When Pd5AlSn in P4/mmm is calculated with r²SCAN, the plasma frequency is 5.50 eV, the Fermi velocity v_F (rms) is 8.00 ×10⁵ m/s, the resistivity–mean free path product (ρλ) is 13.8 ×10⁻¹⁶ Ω m², the plasma frequency along the direction where it is lowest is 5.43 eV, the maximum plasma frequency is 5.65 eV and the ρ × λ (best axis) is 12.2 ×10⁻¹⁶ Ω m².
When Ca3Si5 in Fdd2 is calculated with r²SCAN, the plasma frequency is 1.30 eV, the Fermi velocity v_F (rms) is 2.88 ×10⁵ m/s, the resistivity–mean free path product (ρλ) is 89.7 ×10⁻¹⁶ Ω m², the plasma frequency along the direction where it is lowest is 0.99 eV, the maximum plasma frequency is 1.49 eV and the ρ × λ (best axis) is 70.3 ×10⁻¹⁶ Ω m².
When Cs2Yb2SbP in P4mm is calculated with r2SCAN+rVV10, the plasma frequency is 0.40 eV, the Fermi velocity v_F (rms) is 1.48 ×10⁵ m/s, the resistivity–mean free path product (ρλ) is 820 ×10⁻¹⁶ Ω m², the plasma frequency along the direction where it is lowest is 0.30 eV, the maximum plasma frequency is 0.45 eV and the ρ × λ (best axis) is 678 ×10⁻¹⁶ Ω m².
We ran r²SCAN on Hf2ZrPd in P4/mmm and found that its plasma frequency is 3.97 eV, its Fermi velocity v_F (rms) is 3.99 ×10⁵ m/s, its resistivity–mean free path product (ρλ) is 13.2 ×10⁻¹⁶ Ω m², its plasma frequency along the direction where it is lowest is 3.83 eV, its maximum plasma frequency is 4.04 eV and its ρ × λ (best axis) is 13.1 ×10⁻¹⁶ Ω m².
We ran r²SCAN on Ni3S2 in Cmcm and found that its plasma frequency is 2.78 eV, its Fermi velocity v_F (rms) is 2.69 ×10⁵ m/s, its resistivity–mean free path product (ρλ) is 18.4 ×10⁻¹⁶ Ω m², its plasma frequency along the direction where it is lowest is 2.11 eV, its maximum plasma frequency is 3.11 eV and its ρ × λ (best axis) is 15.1 ×10⁻¹⁶ Ω m².
When LaPdAl3 in I-4m2 is calculated with r²SCAN, the plasma frequency is 4.61 eV, the Fermi velocity v_F (rms) is 6.15 ×10⁵ m/s, the resistivity–mean free path product (ρλ) is 15.1 ×10⁻¹⁶ Ω m², the plasma frequency along the direction where it is lowest is 4.51 eV, the maximum plasma frequency is 4.79 eV and the ρ × λ (best axis) is 13.1 ×10⁻¹⁶ Ω m².
When Hf3Ni2Rh in Cmmm is calculated with r²SCAN, the plasma frequency is 4.29 eV, the Fermi velocity v_F (rms) is 4.17 ×10⁵ m/s, the resistivity–mean free path product (ρλ) is 11.7 ×10⁻¹⁶ Ω m², the plasma frequency along the direction where it is lowest is 3.15 eV, the maximum plasma frequency is 5.53 eV and the ρ × λ (best axis) is 7.33 ×10⁻¹⁶ Ω m².
When Ba2Ag3Ga4Al in P-4m2 is calculated with r²SCAN, the plasma frequency is 4.40 eV, the Fermi velocity v_F (rms) is 5.96 ×10⁵ m/s, the resistivity–mean free path product (ρλ) is 15.9 ×10⁻¹⁶ Ω m², the plasma frequency along the direction where it is lowest is 3.17 eV, the maximum plasma frequency is 4.89 eV and the ρ × λ (best axis) is 12.4 ×10⁻¹⁶ Ω m².